Computed values

Calculations on an O vacancy holding one H in amorphous Sn-Zn oxide (Sn:Zn = 1:2) (mean over sites) with HSE06 (relaxed in HSE06) (remark: a learned potential made the glass; not checked against measurements) yield a ΔEr per H, empty vacancy (charge 0) + H2(g) → filled vacancy (charge +1), Fermi level at the conduction-band minimum, negative = exothermic of 0.01 eV and a ΔEr per H, empty vacancy (charge +2) + H2(g) → filled vacancy (charge +1), Fermi level at the conduction-band minimum, negative = exothermic of -0.77 eV.
With HSE06, we obtain for a single H trapped at an O vacancy in amorphous In–Mg–O with an In:Mg cation ratio of 5:1 (mean of the values at the individual sites) (remark: a learned potential made the glass; not checked against measurements) a ΔEr per H, empty vacancy (charge 0) + H2(g) → filled vacancy (charge +1), Fermi level at the conduction-band minimum, negative = exothermic of -0.61 eV and a ΔEr per H, empty vacancy (charge +2) + H2(g) → filled vacancy (charge +1), Fermi level at the conduction-band minimum, negative = exothermic of 0.02 eV.